Computed values

At the r2SCAN ΔSCF on r2SCAN+rVV10 geometries level, an O atom (in C10H12HfLaO3; bonded to H, Hf and La) of the adsorbed product of the step Hf-O-H* + LaCp3 → Hf-O-La(C5H5)2* + CpH (earlier: HfCl4 binds at O-H and loses Cl as HCl, then H2O replaces the grafted group's Cl with OH, releasing HCl (three times)) on α-cristobalite SiO2(101) with 4.9 single silanols per nm² (coverage 0.61 per nm²) (remark: not checked against measurements; the product may have lower forms) shows an O 1s BE shift from O with 2 bonded H neighbors in H2O vapor of -1.71 eV, an initial-state component of the O 1s binding energy shift with respect to O coordinated by 2 H atoms in gaseous H2O of 0.93 eV and a final-state relaxation contribution to the O 1s chemical shift from oxygen bonded to 2 hydrogen atoms in the free H2O molecule of -2.64 eV.